| crystal | space group | system | theory | remark | surface formation energy [J/m²] |
|---|---|---|---|---|---|
| SrFeCoSi2 | I-4m2 | (100) surface, 7.9 Å film | HSE06 hybrid DFT | doubtful: it includes the strain energy of another functional's geometry | 0.85 |
| Ir3Pt | I4/mmm, tetragonal | (100) surface plane, 5.8 Å film | vdW-DF2 | doubtful: it includes the strain energy of another functional's geometry | 2.07 |
| Ca2MgS3 | P-3m1 | (10-10) surface, 10.1 Å film | PBEsol+D3(BJ) | doubtful: it includes the strain energy of another functional's geometry | 1.46 |
| Ti2ZnO | Cmcm, orthorhombic | (001) surface plane, 4.1 Å film | DFT-LDA | doubtful: it includes the strain energy of another functional's geometry | 1.68 |